DFT results

Mg30ZnCoO32 (P4/mmm) was studied in r2SCAN+U shifted to the HSE06 gap, where its threshold energy for direct absorption of 1 per micrometer equals 6.40 eV, its calculated blueshift of the absorption onset from the bandgap equals 1.69 eV, its threshold energy for direct absorption of 10 per micrometer equals 6.65 eV, its α_dir(589 nm) equals 0.00 per μm and its photovoltaic efficiency limit of a 0.5 μm film from direct optical transitions equals 0.0 %.
CsTlPbBr6 (P312) was studied in r2SCAN+rVV10, where its shortest Tl–Br distance equals 2.77 Å, its shortest Pb–Br distance equals 3.02 Å and its shortest Cs–Br distance equals 3.55 Å.
Within r2SCAN+rVV10, Ba2Eu2BiSbO (I4mm) is found to have a calculated bandgap of 0.00 eV.
Within r2SCAN, ScTi2GaN (P4/mmm) is found to have a bare plasma frequency ωpl of 2.97 eV, a root-mean-square Fermi velocity of 2.80 ×10⁵ m/s, a ρλ of 16.7 ×10⁻¹⁶ Ω m², a minimum plasma frequency of 2.92 eV, an ωp,max of 3.07 eV and a ρ0λ along the best axis of 16.7 ×10⁻¹⁶ Ω m².
TiVIr2 (P4/mmm) was studied in r2SCAN, where its shortest Ti–Ir distance equals 2.68 Å and its shortest V–Ir distance equals 2.68 Å.
Ca2ScMoO6 (P2_1/c) was studied in r2SCAN+U, where its saturation magnetization equals 0.097 T.
Within r2SCAN, CuAl (Cmcm) is found to have an average Cu Bader charge of -1.51 e and an average Al Bader charge of 1.51 e.
Within r2SCAN, Fe2Pt5Al (Pbam) is found to have a number of electrons in occupied 3d states per Fe atom of 6.4, a mean energy of the filled iron 3d states measured from the Fermi level of -4.16 eV, a number of electrons in occupied 5d states per Pt atom of 9.1, a mean energy of the filled platinum 5d states measured from the Fermi level of -3.96 eV, a number of electrons in occupied 3p states per Al atom of 2.4 and a mean energy of the filled aluminum 3p states measured from the Fermi level of -4.95 eV.
RbHS2O7 (P21/c) was studied in r2SCAN, where its modulus of rigidity equals 6.9 GPa, its Young modulus equals 17.8 GPa, its Poisson ratio equals 0.29, its mass per unit volume equals 2.66 g cm⁻³, its bulk modulus (K) equals 13.5 GPa and its elastic anisotropy index Aᵁ equals 1.0.
Cs4La3NpS8 (R-3m) was studied in r2SCAN+rVV10, where its 300 K effective density of valence-band states NV equals 2.1e+20 per cm³, its spacing between the uppermost valence band and the next one of like spin equals 0.00 eV and its depth of the opposite-spin valence-band top below the VBM equals 1.72 eV.
Within r2SCAN, Sc3Pd2In4 (P-6) (remark: metallic, and in good metals electrons carry most of the heat) is found to have a bulk modulus divided by modulus of rigidity of 1.81, a longitudinal wave velocity of 4.68 km/s, a shear-wave speed cs of 2.64 km/s, an average acoustic velocity of 2.94 km/s, a characteristic Debye temperature Θ of 320 K and a minimum lattice thermal conductivity of 0.74 W/mK.
Within r2SCAN, LaPd6Al (P4/mmm) is found to have a lightness in the CIE L*a*b* color space of 79, a redness (a*) of 1, a b* of 4 and a C*ab of 4.
PdV4Se8 (F-43m) was studied in r2SCAN, where its number of electrons in occupied 4d states per Pd atom equals 9.0, its mean energy of the filled palladium 4d states measured from the Fermi level equals -2.73 eV, its number of electrons in occupied 3d states per V atom equals 3.7, its mean energy of the filled vanadium 3d states measured from the Fermi level equals -2.14 eV, its number of electrons in occupied 4p states per Se atom equals 4.5 and its mean energy of the filled selenium 4p states measured from the Fermi level equals -3.29 eV.
Within r2SCAN, Ca2NiGa3 (P6_3/mmc) is found to have an unscreened Drude plasma frequency ħω_p of 3.85 eV, a smallest eigenvalue of the unscreened plasma frequency tensor of 3.17 eV, a lowest plasmon energy of 13.48 eV, a plasmonic quality factor −ε1/ε2 at 633 nm of 0.27, a solar absorptivity of the opaque material of 40 % and a daylight transmittance of a 10 nm film of 27 %.
Ag4Au2Sn3 (C2/m) was studied in r2SCAN, where its product of resistivity and electron mean free path along the least favourable axis equals 18.2 ×10⁻¹⁶ Ω m².
Pt2GeSi (P21/m) was studied in r2SCAN, where its abs. cross section per particle volume (small sphere in water, 400–700 nm) equals 11 μm²/μm³ and its abs. cross section per particle volume (small sphere in water, 700–1350 nm) equals 7.2 μm²/μm³.
C4H4N2S2 (P2_1/c) was studied in r2SCAN+rVV10 shifted to the HSE06 gap, where its refractive index for 589 nm light polarised at an angle of 38° to the a-axis equals 1.68, its refractive index along the b axis at 589 nm equals 2.17 and its 589 nm refractive index for polarization 27° off the c-axis equals 2.46.
Within r2SCAN+SOC, KPbAsF6 (P3) is found to have a valence-band spin-splitting energy of 0.00 meV and a conduction-band spin splitting of 390 meV.
Ta2Ru5Rh (Pbam) was studied in r2SCAN, where its width of the photon-energy range with hyperbolic dispersion equals 0.00 eV and its average interband ε₂ between 800 and 2500 nm equals 50.
Within r2SCAN, HfPdAuGa (F-43m) is found to have a 450 nm reflectance of 36 %, a 550 nm reflectance of 55 %, a 633 nm reflectance of 62 % and a 650 nm reflectance of 64 %.
NaPtF6 (R-3) was studied in r2SCAN, where its V/N equals 14.2 A^3/atom.
Within r2SCAN, LiTl2AgF8 (P-1) is found to have a formation energy per atom of -2.04 eV per atom.
YPd2Al2 (I4/mmm) was studied in r2SCAN, where its abs. cross section per particle volume (small sphere in water, 400–700 nm) equals 33 μm²/μm³ and its abs. cross section per particle volume (small sphere in water, 700–1350 nm) equals 2.8 μm²/μm³.
Within r2SCAN, Ba3Ag9Au2 (Immm) is found to have a number of electrons in occupied 5p states per Ba atom of 6.0, a mean energy of the filled barium 5p states measured from the Fermi level of -13.82 eV, a number of electrons in occupied 4d states per Ag atom of 9.9, a mean energy of the filled silver 4d states measured from the Fermi level of -4.73 eV, a number of electrons in occupied 5d states per Au atom of 9.8 and a mean energy of the filled gold 5d states measured from the Fermi level of -4.24 eV.
Within r2SCAN, CaLaNi2Ga4 (Amm2) is found to have a width of the photon-energy range with hyperbolic dispersion of 0.00 eV and an average interband ε₂ between 800 and 2500 nm of 34.
Within r2SCAN, Zr2CrCo3 (R-3m) (remark: metallic, and in good metals electrons carry most of the heat) is found to have a bulk modulus divided by modulus of rigidity of 2.72, a longitudinal wave velocity of 5.18 km/s, a shear-wave speed cs of 2.57 km/s, an average acoustic velocity of 2.89 km/s, a characteristic Debye temperature Θ of 353 K and a minimum lattice thermal conductivity of 0.97 W/mK.
Zn2VO4 (C2/m) was studied in r2SCAN+U, where its average Bader volume of Zn equals 9.6 Å^3, its average Bader volume of V equals 7.0 Å^3 and its average Bader volume of O equals 11.7 Å^3.
Sc4PdIn12 (Im-3m) was studied in r2SCAN, where its unscreened Drude plasma frequency ħω_p equals 3.03 eV, its lowest plasmon energy equals 12.24 eV, its plasmonic quality factor −ε1/ε2 at 633 nm equals 0.24, its solar absorptivity of the opaque material equals 34 %, its daylight transmittance of a 10 nm film equals 17 % and its average interband ε₂ between 800 and 2500 nm equals 57.
Within r2SCAN, ZrPd8 (I4/mmm) is found to have an elastic constant C11 of 285 GPa, an elastic constant C12 of 102 GPa, an elastic constant C13 of 160 GPa, an elastic constant C33 of 222 GPa, an elastic constant C44 of 87.9 GPa and an elastic constant C66 of 29.4 GPa.
leiteite zinc metaarsenite was studied in r2SCAN+rVV10, where its elastic constant C46 equals -0.7 GPa.
Rb6OsF12 (R-3) was studied in r2SCAN, where its local magnetic moment on Os equals 1.42 μB.
Within r2SCAN, barium zinc diphosphate (P-1) is found to have a modulus of rigidity of 32.5 GPa, a Young modulus of 82.9 GPa, a Poisson ratio of 0.27, a mass per unit volume of 4.34 g cm⁻³, a bulk modulus (K) of 55.1 GPa and an elastic anisotropy index Aᵁ of 1.1.